DFT results

1. LaAuSb2 [P4/nmm]: r²SCAN+rVV10 formation energy -0.67 eV atom⁻¹
2. BaCuSF [No. 129]: r²SCAN+rVV10 maximum Brillouin figure of merit n⁷p²/(ρv) 169.3 10⁻⁹ m² s/kg, pressure coefficient of the mean refractive index 5.38 10⁻³ per GPa, largest stress-optical coefficient 13.7 per TPa, highest AO figure of merit for longitudinal acoustic waves 3.37 10⁻¹⁵ s³/kg
3. Rb2BeSiO4 [No. 5]: DFT-r2SCAN mean atomic volume 16.2 Å3/atom
4. LaOBr3 [P21]: r²SCAN+rVV10 calculated density 5.11 g/cm^3, decomposition energy (negative if stable) 23 meV atom⁻¹, cohesive energy per atom 4.28 eV atom⁻¹
5. Ba2CaP2 [No. 72]: DFT-r2SCAN formation energy -1.28 eV atom⁻¹
6. CsNb9S18 [No. 187], wavelength: 555, thickness: 200: DFT-PBEsol redness (a*) -1, CIELAB yellow-blue coordinate b* -12, chroma C* 12, solar absorptivity of a planar surface 73 %, visible light transmission (VLT) at 200 nm film thickness 32 %, hyperbolic window width ΔE 0.66 eV
7. LiBePdBr5 [Pm]: r²SCAN+rVV10 mean atomic volume 25.0 Å3/atom
8. ReO3-type CaZrF6, compare: mixture: PBEsol against the same mixture PBEsol decomposition energy ΔE_decomp (compound minus competing-phase mixture) -4 meV atom⁻¹
9. rhombohedral double perovskite Ba2BiTaO6, gap: HSE06, wavelength: 589, thickness: 500: an independent-particle absorption spectrum with spin-orbit coupling (PBE, with HSE06's shift) calculated absorption onset relative to the band gap with spin–orbit coupling 0.04 eV, spread in the absorption edge across light polarizations with SOC 0.02 eV, absorption coefficient at 589 nm with SOC 0.00 per μm, maximum theoretical photovoltaic efficiency of a 500 nm thick absorber layer including spin-orbit coupling 3.5 %, refractive index n at 589 nm (with SOC) 2.43, birefringence at 589 nm with SOC 0.019
10. CsBi(SO4)2 [No. 150]: r²SCAN+rVV10 formation energy -1.69 eV atom⁻¹
11. ordered Zr0.5Ti0.5S2 [No. 10]: DFT-HSE06 calculated band-gap energy 1.05 eV
12. Li2ScAgB4 [No. 187]: r²SCAN+rVV10 mean atomic volume 11.1 Å3/atom